With r2SCAN, we obtain for Sc2TiSnN (space group P4/mmm) a reflectivity at 450 nm of 39 %, a reflectivity at 550 nm of 43 %, a reflectivity at 633 nm of 45 % and a reflectivity at 650 nm of 47 %.